DFT results

crystal  symmetry  system  method  MLIP work of adhesion Wad with Al(001) (MLIP-relaxed structure, no DFT relaxation) [J m-2]  wetting ratio with Al(001) from a machine-learned potential (structure relaxed with that potential, not with DFT)
Heusler ScCu2In  Fm-3m  partner: Al(001), face: (1 0 0)  a learned potential, on a structure that it relaxed and DFT didn't  2.82  1.201